First-principles data

1. amorphous SiO2 with 4.1 OH per nm², reaction O-H* + InMe3 → O-InMe2* + CH4 (InMe3 = trimethylindium) at a full inhibitor layer of (dimethylamino)trimethylsilane (bound by SiMe3(NMe2) + H* → SiC3H9* + C2H7N; 2.8 per nm²), 1.45 nm² cell, gas at 10 Pa: transition-state theory on ωB97M-V//r2SCAN+rVV10 (remark: not checked against measurements; one patch of a glass that a learned potential made; the slab has a lower form; with estimated vibrations) Arrhenius activation energy of the surface reaction starting from the adsorbed state at 250 °C 1.30 eV, log k (base 10, k in s⁻¹) for the surface reaction from the adsorbed state at 250 °C -3.1, common logarithm of the rate coefficient for the reverse process (per second) at 250 °C -5.7, log10 of the reactive sticking coefficient at 250 °C -13.7